Calculated properties

- MgZnSi2As4 (Pc, No. 7): r2SCAN meta-GGA hole effective mass (harmonic mean over directions) 0.279 m0, frequency of the highest optical mode at Γ in the computed cell 406.2 cm⁻¹, excess enthalpy over a mechanical mixture of Pna21 MgSiAs2 and Pna21 ZnSiAs2 9.310 meV per atom
- Ca2Ga2S5 (P-3m1, No. 164): r²SCAN+D3(BJ) hole effective mass (harmonic mean over directions) 0.742 m0